formula  case  method  remark  result
Si(100)(2×1) saturated with one OH/H pair per dimer (all OH on one side of the row)  reaction aniline → NHPh* + H* (by N-H scission, opening one of the surface's Si-Si bonds), in-plane cell area 1.18 nm²  r²SCAN+rVV10  not checked against measurements  reaction energy to the adsorbed products relative to the separated reactants (annealed surface) -0.87 eV
β-Si3N4(0001) with 6.0 OH and 6.0 NH per nm²  reaction O-H* + Mo(cht)(CO)3 → O-Mo(CO)3(cht·H)* (Mo(cht)(CO)3 = tricarbonyl(cycloheptatriene)molybdenum), 1.50 nm² cell  r²SCAN+rVV10  not checked against measurements; the slab has a lower form  ΔE, separated reactants → adsorbed products -0.54 eV
CN dissociation (CN* → C* + N*) on Rh(111) with atomic carbon preadsorbed at 4.0 nm⁻²  slab cell with a surface area of 1.01 nm²  optB88-vdW//rev-vdW-DF2  not checked against measurements; the layer rearranges into a higher form than its reference, and a lower one may exist  reaction energy E_rxn, non-interacting separate adsorbates 0.33 eV
monoclinic HfO2(-111) hydroxylated to 2.3 OH/nm² at terminal sites and 2.3 OH/nm² at bridging sites  reaction SiMe3(NMe2) → SiMe3* + NMe2* (with further changes of bonds; SiMe3(NMe2) = (dimethylamino)trimethylsilane), in-plane cell area 1.31 nm²  r²SCAN+rVV10  not checked against measurements; other bonds change too  ΔE, separated reactants → adsorbed products -2.60 eV
NH2/NH3-terminated AlN(0001), with NH2 on 3/4 and NH3 on 1/4 of the topmost Al atoms  reaction N-H* + SiMe2(NMe2)2 → N-SiMe2(NMe2)* + HNMe2 (SiMe2(NMe2)2 = bis(dimethylamino)dimethylsilane), in-plane cell area 1.00 nm²  HSE06-D3(BJ)//r²SCAN+rVV10  not checked against measurements; includes a surface proton's move; the polar slab has an unscreened field  ΔE, separated reactants → adsorbed products 0.32 eV; reaction energy including product desorption, relative to the separated reactants 0.81 eV; reaction energy for desorption of the gaseous product 0.49 eV
amorphous Al2O3 with 7.2 OH per nm²  reaction InCp → In* + C5H5* (InCp = (cyclopentadienyl)indium), 1.11 nm² cell  r²SCAN+rVV10  not checked against measurements; one patch of a glass that a learned potential made; other bonds change too; the slab has a lower form  ΔE, separated reactants → adsorbed products -0.11 eV
otherwise H-covered GaN(0001)  reaction CH3* + H* → CH4(g) (recombinative desorption) at two neighbouring top atoms (In-CH3 and Ga-H), H on three top atoms in four, 1.05 nm² cell  r²SCAN+rVV10  not checked against measurements  energy of reaction to the separated products 1.26 eV; ΔE_rxn (adsorbed products, before desorption) 0.94 eV; energy cost of desorbing the gaseous product from the surface 0.32 eV
elementary step Ru(CH3)Cl3* + * → RuCl3* + CH3* on Ru(0001)  -  RPBE//rev-vdW-DF2  this method puts whole depositions too far uphill  reaction energy E_rxn, non-interacting separate adsorbates 0.05 eV
amorphous SiO2 with 4.1×10¹⁴ OH/cm²  reaction O-H* + SiMe3(NEt2) → O-SiMe3* + HNEt2 (SiMe3(NEt2) = (diethylamino)trimethylsilane), in-plane cell area 1.45 nm²  ωB97M-V//r²SCAN+rVV10  not checked against measurements; one patch of a glass that a learned potential made; the reference surface relaxed to a lower form; the slab has a lower form  ΔE, separated reactants → adsorbed products -1.62 eV; reaction energy including product desorption, relative to the separated reactants -1.00 eV; reaction energy for desorption of the gaseous product 0.62 eV
the reaction CH3CH* → CH3C* + H* on Si-terminated IrSi(011) (axes b < a < c)  -  rev-vdW-DF2  not checked against measurements  reaction energy E_rxn, non-interacting separate adsorbates 0.55 eV
CH3CHCH2* → CH2CHCH2* + H* on the Si-terminated CoSi2(111) surface  -  rev-vdW-DF2  not checked against measurements  reaction energy E_rxn, non-interacting separate adsorbates -0.09 eV
CCN* → CN* + C* on Al-terminated γ-TiAl(110)  -  rev-vdW-DF2  not checked against measurements  reaction energy E_rxn, non-interacting separate adsorbates 0.19 eV
elementary step CH3C(O)CHC(CH2)O* + * → CH2C(O)CHC(CH2)O* + H* on Mo(321)  -  rev-vdW-DF2  not checked against measurements  reaction energy E_rxn, non-interacting separate adsorbates -0.37 eV
splitting of chemisorbed CF3C(O)CC(CF3)O into adsorbed CF2C(O)CC(CF3)O and a fluorine adatom on Al-terminated θ-CuAl2(001)  -  RPBE//rev-vdW-DF2  not checked against measurements  reaction energy E_rxn, non-interacting separate adsorbates -1.48 eV
splitting of surface-bound SiI2CH2CHCH2 into surface-bound SiICH2CHCH2 and one iodine adatom on the nickel/silicon-terminated (010) face of NiSi (b the shortest axis, c the longest)  -  optB88-vdW//rev-vdW-DF2  not checked against measurements  reaction energy E_rxn, non-interacting separate adsorbates -0.20 eV
RhH(PF3)4(ads) → RhH(PF3)3(ads) + PF3(ads) on RhSi(011) with Si termination, MnP structure type, axes b < a < c  -  rev-vdW-DF2  this method puts whole depositions too far uphill  reaction energy E_rxn, non-interacting separate adsorbates -2.32 eV